Formula, Symmetry, Functional, Remark, Heat of formation [eV/atom]
Nb2AsP, No. 44, DFT-PBE, doubtful: it includes the strain energy of another functional's geometry, -0.86